{"compound": "GaMgPd(1 0 0) surface", "space_group": "I4mm, No. 107", "system": "6.5 Å thick", "method": "r²SCAN", "remark": "doubtful", "N(E) within ~0.2 eV of EF [states/eV per atom]": 0.346}
{"compound": "Ca3FeN3", "space_group": "Cmcm", "system": "(010) surface, 9.9 Å film", "method": "PBEsol", "total magnetic moment per atom [Bohr magnetons per atom]": 0.40}
{"compound": "TiCu2Al", "space_group": "P4mm", "system": "neutral Ti vacancy (site 2 of 3), 48-atom cell, from the pure elements", "method": "r²SCAN", "remark": "doubtful", "E_form [eV]": 3.46}
{"compound": "TiCo4Pt", "space_group": "F-43m", "system": "Ni substituting for Co, 1 in 16", "method": "r²SCAN", "remark": "doubtful", "N(E) within ~0.4 eV of EF [states/eV per atom]": 1.009, "spin polarization P close to the Fermi level [%]": -55.70, "net spin magnetisation per cell [μ_B]": 24.2, "maximum local spin moment [μ_B]": 1.891}